Computed values

The Hf_Sc defect in Sc2CrSbO8 in Cmmm (1-in-8 replacement) was studied in HSE (remark: doubtful: it includes the strain energy of another functional's geometry), where its substitutional energy equals -2.1 eV.

Mn substituting for Ca in CaF2 in Fm-3m (1 in 8) was studied in r²SCAN, where its substitutional energy equals 4.3 eV.

Within LDA, the Sb_Pb defect in PbCdSn2Se4 in P-1 (1-in-4 replacement) (remark: doubtful: it includes the strain energy of another functional's geometry) is found to have a substitutional energy of 1.0 eV.

Within MACE-MPA-0 (machine-learned potential), the P_O defect in eta-carbide-type Ti4Cu2O (1-in-4 replacement) is found to have a substitutional energy of 3.9 eV.

The Zr_La defect (next to 4 Al and 4 Mg) in MgLa3Al2 in P-3m1 (1-in-18 replacement) was studied in optB88-vdW (remark: doubtful: it includes the strain energy of another functional's geometry), where its substitutional energy equals 0.5 eV.

The Ag_Pd defect in Rh7Pd in Fm-3m (1-in-4 replacement) was studied in PET-MAD-S 1.6 (machine-learned potential), where its substitutional energy equals 0.6 eV.

Within GGA-PBEsol, the Sn_Co defect in RhCo8S8 in I4/mmm (1-in-16 replacement) is found to have a substitutional energy of 3.4 eV.

The Y_La defect in LaPd2Sb2 in Cmme (1-in-6 replacement) was studied in PET-MAD-S 1.6 (machine-learned potential), where its substitutional energy equals 1.0 eV.

The In_Au defect in Mg2PdAu4Zn in P4/mmm (1-in-16 replacement) was studied in r²SCAN, where its substitutional energy equals 0.3 eV.

Hf substituting for Ti (3-fold site) in Ti8SiC3 in R-3m (1 in 16) was studied in PET-OMat-S (machine-learned potential), where its substitutional energy equals -0.4 eV.

Within HSE, the In_Sn defect (next to 3 S and 3 Te) in Pb3Sn2S2Te3 in Cm (1-in-6 replacement) (remark: doubtful: it includes the strain energy of another functional's geometry) is found to have a substitutional energy of 0.2 eV.

Si substituting for O (site 4 of 4) in monoclinic LaTaO4 in P21/c (1 in 16) was studied in HSE, where its substitutional energy equals 7.9 eV.